| Compound | Symmetry | Case | Theory | Remark | Result |
|---|---|---|---|---|---|
| Ag2CS3 | P21/m | - | BEEF-vdW | - | average volume per atom 23.1 Å3/atom |
| Na4LiInO4 | C2 | - | HSE06 | doubtful | directionally averaged hole effective mass (harmonic mean) 1.656 m₀ |
| BaGa2B2O7 | R32 | in the unit cell of SrGa2B2O7 | HSE06 | - | average nearest-neighbor distance 1.552 Å; average Ba-site bond length (6 nearest neighbors) 2.603 Å |
| HgInSbSe | R3m | - | PET-OMAD-S (machine-learned potential) | without LO-TO splitting | highest phonon wavenumber at q = 0 (without LO–TO splitting) 191 cm^-1 |